First-principles data

Crystal; Functional; Remark; Result
the reaction CCHCHC(C)C* → CCHCHCC* + C* on Ir(211); harmonic transition-state theory on RPBE//rev-vdW-DF2; -; "base-10 logarithm of the forward reaction rate constant in s⁻¹ at 200 °C -2.0; base-10 logarithm of the forward reaction rate constant in s⁻¹ at 300 °C 0.8; base-10 logarithm of the forward reaction rate constant in s⁻¹ at 400 °C 2.7; base-10 logarithm of the per-site reverse rate constant in s⁻¹ at 300 °C and unit coverages 0.7"
RuO(OH)* + H* → RuO* + H₂O* step on the (0001) surface of Ru; harmonic transition-state theory on RPBE//rev-vdW-DF2; "the saddle is only one stage's, and another may be higher; DFT didn't follow the whole path; the saddle is mainly another motion than the bond's breaking"; "log10(kf/s⁻¹) at 200 °C, per site at unit coverages 1.6; log10(kf/s⁻¹) at 300 °C, per site at unit coverages 3.8; log10(kf/s⁻¹) at 400 °C, per site at unit coverages 5.3; base-10 logarithm of the per-site reverse rate constant in s⁻¹ at 300 °C and unit coverages 6.4"